Calculated properties

* VRu$_{2}$Si (No. 225): DFT (r2SCAN) m$_{spin}$(V) 0.92 μB
* VLaI$_{5}$O$_{16}$ (No. 14): r2SCAN0 m$_{spin}$(V) 0.73 μB